We ran BEEF-vdW on Sc2Hf3N4 in P-3m1 and found that its density of states within about 0.4 eV of the Fermi energy is 0.317 states/eV per atom.
When the (010) surface of Hg3Zn2SeTe4 in Imm2 (6.6 Å film) is calculated with PBEsol, the valence band maximum below the vacuum level is 4.91 eV.